First-principles data

## V11Mo (001) surface (Immm, No. 71), 6.3 Å slab
r2SCAN results
density of electronic states g(E) within roughly 0.2 eV on either side of the Fermi level: 1.499 states/eV per atom

## Nb3AsP2 (Fdd2, No. 43)
BEEF-vdW results
remark: doubtful: it includes the strain energy of another functional's geometry
formation energy per atom: -0.86 eV per atom